{"compound": "Cu4In4Te3SeS4", "space_group": "P1", "method": "HSE06", "remark": "doubtful: the k-mesh, or the interpolation on it, may be too coarse", "mixing energy relative to CuInSeS and CuInTeS in the P1 structure [meV atom⁻¹]": 6.568}